First-principles data

compound, symmetry, system, theory, result
ordered Hf₀.₂Zr₀.₈S₀.₆Se₁.₄, P3m1, -, rVV10, enthalpy of formation -1.42 eV/atom
Ta₃WCo₂, Fmm2, -0.75% biaxial strain parallel to (001), DFT-r2SCAN, mean atomic volume 14.8 Å³/atom